DFT results

reaction Ni(CH2CHCH2)2* → Ni(CH2CHCH2)(CH2CHCH)* + H* on Ni-terminated δ-Ni2Si(100) (axes b < a < c) precovered with 4.8 I per nm², slab cell with a surface area of 1.05 nm²; harmonic transition-state theory on rev-vdW-DF2 (remark: this method missed its lab check on clean surfaces' barriers; may be too fast, as any rise to the separated fragments isn't counted); log10 of the probability of reaction per impinging gas molecule at 300 °C, provided the layer does not block it -3.8